| Crystal | Symmetry | System | Method | Result |
|---|---|---|---|---|
| LiBa2B5O10 | P21/m | (001) surface | r2SCAN meta-GGA | surface energy 0.4 J/m² |
| Bi₄LaK₅Te₁₀ | C2/m | - | DD-RSH-CAM with spin-orbit coupling | calculated band gap 1.4 eV |